Computed values

Q: What does HSE06 ΔSCF on r2SCAN+rVV10 geometries give for a surface Al atom (bonded to 3 O, and to 2 F of the adsorbate; 0.9 Å below the adsorbate-free surface's top heavy atom) beside reacted XeF2 (split into Xe (with no bond to the surface) and 2 × F (on Al)) on amorphous Al2O3 with 7.2 OH groups/nm² (coverage 0.90 per nm²) (remark: its lab check passed, but had no case like this; one small patch, and a learned potential made the glass; the surface is metastable, as it has a lower form; its calibration, in a metal, may not carry over; other products may be lower)?
A: The Al 2p3/2 XPS peak position on a binding-energy scale zeroed at the adsorbate-free surface's vacuum level and calibrated with one measured line is 80.31 eV.